Computed values

r2SCAN+rVV10 predicts that a free-standing (101) film of 8 cation layers cut from polar orthorhombic (Pca21) Hf0.5Zr0.5O2 (polar axis c, Hf and Zr in alternate planes, with 1 × (O replaced by 2 F) on each face per 37 Å² cell) (remark: not checked against measurements; it may have no barrier to the lower form; only metastable) has a cation Bader charge averaged over cation layer 1 (layer 1 at the positive polar face) of 2.66 e, a cation Bader charge averaged over cation layer 2 (layer 1 at the positive polar face) of 2.66 e, a cation Bader charge averaged over cation layer 3 (layer 1 at the positive polar face) of 2.67 e, a cation Bader charge averaged over cation layer 4 (layer 1 at the positive polar face) of 2.67 e, a cation Bader charge averaged over cation layer 5 (layer 1 at the positive polar face) of 2.67 e and a cation Bader charge averaged over cation layer 6 (layer 1 at the positive polar face) of 2.68 e.
r2SCAN+rVV10 predicts that a free-standing (101) film of 4 cation layers cut from polar orthorhombic (Pca21) HfO2 (polar axis c, with 3 H2O taken up on each face and 1 × (H⁺ taken off on the positive face and H⁺ added on the negative face) per 36 Å² cell) (remark: not checked against measurements) has a cation Bader charge averaged over cation layer 1 (layer 1 at the positive polar face) of 2.66 e, a cation Bader charge averaged over cation layer 2 (layer 1 at the positive polar face) of 2.68 e, a cation Bader charge averaged over cation layer 3 (layer 1 at the positive polar face) of 2.67 e and a cation Bader charge averaged over cation layer 4 (layer 1 at the positive polar face) of 2.66 e.